Calculated properties

compound, space group, case, functional, work function Φ [eV]
rhombohedral MoFe2Ru3(02-21) surface, "R-3m, No. 166", -, DFT (r2SCAN), 4.65
Ti2MoFe6, P-3m1, (10-10) surface, DFT (r2SCAN), 3.88
monoclinic ZnSn2Sb2(20-1) surface, "C2/m, No. 12", -, r2SCAN+rVV10, 4.70
hexagonal NaTi2Se3(0001) surface, "P6_3/mmc, No. 194", -, DFT (r2SCAN), 1.43
Co3NiPt4, P4/mmm, (100) surface, DFT (r2SCAN), 4.76
Ti5O7, C2/m, (401) surface, DFT (r2SCAN), 2.75
L12 triiron aluminide(111) surface, "Pm-3m, No. 221", -, DFT (r2SCAN), 4.77
cubic PtBe(100) surface, "P2_13, No. 198", -, DFT (r2SCAN), 5.10
W4Al, I4/m, (231) surface, DFT (r2SCAN), 4.55
orthorhombic ThMnAl(101) surface, "Imma, No. 74", -, DFT (r2SCAN), 3.14
hexagonal Ti2Cu3Al(21-30) surface, "P6_3/mmc, No. 194", -, DFT (r2SCAN), 4.07
trigonal Ti2V(0001) surface, "P-3m1, No. 164", -, r2SCAN+D4, 3.30
MnFe2, I4/mmm, (101) surface, DFT (r2SCAN), 3.94
Mo2P, Fm-3m, (111) surface, DFT (r2SCAN), 4.21
orthorhombic VNiB(112) surface, "Pnma, No. 62", no spin, DFT (r2SCAN), 4.78
orthorhombic Mn2Ir(111) surface, "Cmmm, No. 65", -, DFT (r2SCAN), 4.25
MnFeCo, I4mm, (110) surface, DFT (r2SCAN), 4.61
CrRu4Ga2Al, P4/mmm, (112) surface, DFT (r2SCAN), 4.70
orthorhombic dihafnium silicide(201) surface, "Pnma, No. 62", -, DFT (r2SCAN), 4.03
tetragonal NbMoMnB2(212) surface, "P4/mbm, No. 127", -, DFT (r2SCAN), 4.20
orthorhombic Sc3RhC4(101) surface, "Immm, No. 71", -, DFT (r2SCAN), 2.93
TlSn2Sb, Pmmn, (110) surface, r2SCAN+rVV10, 4.29
monoclinic Sc2PdGe(11-2) surface, "P2_1/m, No. 11", -, DFT (r2SCAN), 4.01
orthorhombic Co3Ga2Ge(010) surface, "Cmmm, No. 65", -, DFT (r2SCAN), 4.72